DFT results

Within PBEsol ΔSCF on r2SCAN+rVV10 geometries, a surface Ti atom (bonded to 5 O, and to F of the adsorbate; 1.7 Å below the adsorbate-free surface's top heavy atom; one of 2 alike) beside intact adsorbed SiF4 on surface-hydroxylated anatase TiO₂(001) (4.7 OH_t/nm²) (adsorbed at an areal density of 0.78/nm²) (remark: its lab check passed, but had no case like this; the real surface's full reconstruction is left out; its calibration, in a metal, may not carry over; less sure for a transition metal in a compound) is found to have a Ti 2p3/2 BE (vs. E_vac of the adsorbate-free surface, one-point calibration to experiment) of 463.15 eV. A surface Ti atom (bonded to 5 N and H, and to C of the adsorbate; 0.1 Å below the adsorbate-free surface's top heavy atom) beside the adsorbed product of the step AlMe2* → AlMe* + Me* (earlier: AlMe3 monomer dissociates at its bond to Me) on bare TiN(100) (coverage 0.86 per nm²) was studied in RPBE ΔSCF on r2SCAN+rVV10 geometries (remark: its lab check passed, but had no case like this; the program warned about the relaxation's electronic state; its calibration, in a metal, may not carry over; the product may have lower forms), where its BE(Ti 2p3/2) relative to the Fermi edge with single-line experimental calibration equals 454.92 eV. A surface Ti atom (bonded to 8 Si, and to Cl of the adsorbate; 0.1 Å above the adsorbate-free surface's top heavy atom; one of 2 alike) beside reacted SiCl2 (split into Si (on Si and Ti) and 2 × Cl (on Ti)) on bare C54-TiSi2(001) (coverage 0.64 per nm²) was studied in r2SCAN ΔSCF on r2SCAN+rVV10 geometries (remark: its lab check passed, but had no case like this; the thin slab distorts; the surface is metastable, as it has a lower form; its calibration, in a metal, may not carry over; other products may be lower), where its BE(Ti 2p3/2) relative to the Fermi edge with single-line experimental calibration equals 454.23 eV. Within PBEsol ΔSCF on r2SCAN+rVV10 geometries, a surface Ti atom (bonded to H and 9 Ti; 0.1 Å below the adsorbate-free surface's top heavy atom) beside reacted iPrOH (split into C3H7O (on Ti) and H (on Ti)) on clean Ti(0001) surface (adsorbed at an areal density of 0.84/nm²) (remark: its lab check passed, but had no case like this; other products may be lower) is found to have a BE(Ti 2p3/2) relative to the Fermi edge with single-line experimental calibration of 453.62 eV and a binding energy offset of the titanium 2p3/2 photoemission peak from the substrate's own peak of -0.11 eV.